Task: estimate the HSE06 on r2SCAN geometries result for an O atom (bonded to 2 In and 2 Ga; to 2 In and 1 Ga without the defect; 3.69 Å from the defect) at interstitial H (charge -1; as a hydroxyl; nearest metals Ga at 2.4 Å, Ga at 2.5 Å, In at 2.6 Å, Ga at 2.8 Å and In at 3.2 Å) in amorphous In-Ga-Zn oxide (In:Ga:Zn = 2:3:1) (remark: such values missed their lab check; a learned potential made the glass; the structure isn't a minimum in HSE06; metals trap two of the electrons, and in HSE06 such forms are almost never as stable as charge +1; the sign means little, as η is near 1).
Answer: ¹⁷O NMR quadrupolar coupling parameter C_Q 3.04 MHz

Q: What does LAK on r2SCAN geometries give for an O atom (bonded to 1 In and 2 Ga; 3.83 Å from the defect) at interstitial H (charge -1; as a hydroxyl; nearest metals Ga at 2.4 Å, In at 2.5 Å, In at 2.6 Å, In at 2.6 Å and In at 2.9 Å) in amorphous In-Ga-O with In:Ga = 2:1 (remark: such values missed their lab check; a learned potential made the glass; it may ionize in a larger cell; metals trap two of the electrons, and in HSE06 such forms are almost never as stable as charge +1)?
A: The ¹⁷O NMR quadrupolar coupling parameter C_Q is 4.69 MHz.